C2Lu2N4O [C2/c, monoclinic], -1% biaxial strain in the (001) plane / HSE06 / calculated band gap: 4.93 eV
Nb8Re [I4/mmm, tetragonal], at 4 GPa / HSE06 / calculated band gap: 0.00 eV
MoTa2Ti [Pm-3m, cubic] / rMS-RPBEl / calculated band gap: 0.00 eV
Hg3S4Zn [P-43m, cubic] / HSE06 / calculated band gap: 1.03 eV
HgZn5S5Se [P3m1] / HSE06 / calculated band gap: 2.11 eV
MoNi9Sb2 [P4/mmm, tetragonal] / v2-sregTM / calculated band gap: 0.00 eV
LuTaSe4 [P2/c] / HSE06 / calculated band gap: 1.16 eV
CoNb3Ni2Si3 [P3m1, trigonal] / v2-sregTM / calculated band gap: 0.00 eV
CoCrRhSe4 [Cm, monoclinic], spins parallel / HSE06 / calculated band gap: 0.00 eV
Al3As6Ga4InSb2 [Cm, monoclinic] / LDA (remark: doubtful: the gap is so narrow that the bands may be crossed or inverted) / calculated band gap: 0.13 eV
BaI4V [P2/m, monoclinic] / r²SCAN+D3(BJ) / calculated band gap: 1.94 eV
As2Ga3In3N3P [P1, triclinic] / HSE06 / calculated band gap: 0.00 eV